We ran PBEsol+DMFT on bromine replacing sulfur (BrS) in CrAg3S4 [I-42m, tetragonal] (1 out of 16) and found that its max. long-lived d moment (PM state) is 1.937 μ_B and its largest instantaneous d-shell moment m_inst is 2.562 μ_B.
We ran DFT (LDA) on the (11-20) surface of pilsenite (Bi4Te3) [R-3m] (9.0 Å film) (remark: doubtful: it includes the strain energy of another functional's geometry) and found that its surface energy is 0.52 J/m².
When MgCd3S3Te [Cm] is calculated with DFT-r2SCAN, the calculated largest gap near EF is 1.046 eV and the calculated E_gap (HOMO-LUMO) is 1.046 eV.
We ran DFT (LDA) on a neutral Zn vacancy in CaZnSi [P63/mmc] (24-atom cell, from the pure elements) and found that its E_f is 1.45 eV.